Task: estimate the r2SCAN+rVV10 result for Cs$_3$BiO$_3$ in #198.
Answer: V/N 27.1 Å³/atom

Q: What does r2SCAN meta-GGA give for Sc$_6$Fe$_2$Al in #71?
A: The V/N is 20.4 Å³/atom.

Task: estimate the r2SCAN+U result for Mg$_2$NiWO$_6$ in #14.
Answer: V/N 10.1 Å³/atom

Q: What does r2SCAN meta-GGA give for PbLa$_3$O$_6$ in #148?
A: The V/N is 18.0 Å³/atom.

Q: What does r2SCAN meta-GGA give for Mg$_3$Cu$_4$P$_4$ in #71?
A: The V/N is 14.6 Å³/atom.

Q: What does r2SCAN+rVV10 give for Ba$_3$SrLa$_2$Te$_6$ in #12?
A: The V/N is 38.3 Å³/atom.

Q: What does r2SCAN+rVV10 give for Cs2BaCdI6 in Fm-3m?
A: The V/N is 49.0 Å³/atom.

Q: What does r2SCAN meta-GGA give for BaCoNiGe$_2$ in #119?
A: The V/N is 20.3 Å³/atom.